Computed values

Task: estimate the ωB97X-D3(BJ) result for TS(ZrF4 + SiH2Cl2 → Zr(SiHCl2)F3 + HF, gas-phase silylation) (S = 0 pathway).
Answer: r(H–F) for the bond being formed 1.05 angstrom and Mayer bond order of the forming H-F bond 0.61